DFT results

## alpha-cristobalite SiO2 (101) surface carrying 4.9 × 10¹⁴ single silanols/cm², band of the symmetric C-H stretch of CH3 bonded to Si (2 modes per cell) at the reacting site after the step O-H* + SiMe3(NEt2) → O-SiMe2(NEt2)* + CH4, cell covering 1.6 square nanometres
rev-vdW-DF2 results
remark: not checked against measurements; the product may have lower forms
out-of-plane IR intensity per cell: 5.9 km/mol